Simulation summary

Compound  Symmetry  System  Functional  Remark  Result
In2Al2P3As  P-4m2  -1.5% uniaxial strain along [110]  PET-MAD-S 1.6 (machine-learned potential)  -  volume 23 Å³ per atom
ZrSnNi4  F-43m  at 2.5 GPa  DFT (r2SCAN)  -  computed band gap 0.0 eV
TiTe2  P63mc  +4.5% biaxial strain in the (0001) plane  N12-SX  -  density of states within about 0.2 eV of the Fermi level 0.316 states/eV per atom
PtPd  P63/mmc  -  hybrid DFT (HSE06)  -  computed band gap 0.0 eV
LaTeF  P4/nmm  -  DFT (PBEsol)  -  longitudinal speed of sound in a polycrystal 4.269 km/s; transverse speed of sound in a polycrystal 2.346 km/s; elastic Debye temperature 275.1 K
InAsO4  Cmcm  -  hybrid DFT (HSE06)  -  computed band gap 3.5 eV
ZrTiSe4  P2/m  -1.5% biaxial strain in the (100) plane  rVV10  -  computed band gap 0.0 eV
FeSi  Pm-3m  at 3 GPa  DFT (r2SCAN)  -  volume 10 Å³ per atom
Ag2CdGeSeTe3  Cm  +2% uniaxial strain along [100]  hybrid DFT (HSE06)  -  computed smallest direct gap 0.602 eV; energy relative to the unstrained cell 1.608 meV/atom; uniaxial stress, positive in tension 0.850 GPa
layered perovskite K2SrTa2O7  -  at 6 GPa  DFT (r2SCAN)  -  change in volume -4.722 %
Ag2B  P63/mmc  -  DFT (r2SCAN)  -  resistivity times mean free path, ρλ (along c) 8.761 10⁻¹⁶ Ω m²
In3SbTe2  Immm  -  DFT (r2SCAN)  without LO-TO splitting  highest zone-center phonon 126 cm⁻¹